crystal  functional  remark  separation between the Hf atom and its closest neighbour, S, for q = +1 [Å]  net atomic charge of Hf from Bader analysis, charge state +1 [e]  separation between the Hf atom and its closest neighbour, S, for q = 0 [Å]  net atomic charge of Hf from Bader analysis, charge state 0 [e]  net spin polarization N_↑ − N_↓ in the -1 charge state [Bohr magnetons]  separation between the Hf atom and its closest neighbour, S, for q = -1 [Å]
substitutional Hf–S vacancy complex, with Hf at the Mo site, in freestanding monolayer 2H-MoS2  HSE06  such sites, shapes and spins missed their lab check  2.44  1.95  2.44  1.92  1  2.46